Compound, Symmetry, System, Theory, Remark, "Solution energy of K under Pd-rich conditions, relative to bulk K [eV]", "Solution energy of K under Si-rich conditions, relative to bulk K [eV]"
dipalladium silicide (Pd2Si), P-62m, "K_Pd center, lowest of the nonequivalent sites, elemental-reference or zero-vacancy-energy bounds for the rich limits, equilibrium with other compounds disregarded", optB86b-vdW on r2SCAN geometries, not checked against measurements, 2.57, 1.56